DFT results

(112̄0)-oriented InGaPSb surface in R3m, No. 160, 8.5 Å film by LDA -> ionization energy 5.1 eV
Li₄NH in C2/c, No. 15, O_N center, 1 in 4 by r2SCAN+D3(BJ) -> net spin moment of the cell 0.996 μB, largest spin moment on one atom 0.023 μB
ScIn3C3 in P-6m2 by PBEsol -> energy of formation 1.0 eV/atom
ordered In₀.₅Al₀.₅N in P3m1, No. 156, neutral Nᵢ center, 36-atom cell by PBEsol -> largest shift of a host atom 0.724 Å
ordered In₀.₅Ga₀.₅As in R3m, No. 160, neutral Vac_As center (next to 1 Ga and 3 In), 32-atom cell by PBE (remark: doubtful) -> net spin moment of the cell 0.264 μB, largest spin moment on one atom 0.015 μB
Hf2TiS6 in C2/m, sheet, 2 layers by PBE -> calculated band gap 0.5 eV
(0001)-oriented trigonal Te surface, 6.0 Å film by HSE06 -> electron affinity 5.2 eV; vs expt.: Te (hexagonal, P3121): electron affinity = 4.44 eV
(110)-oriented CrIrCoPb surface in F4̄3m, No. 216, 6.7 Å film by PBE (remark: doubtful) -> surface energy 1.1 J/m2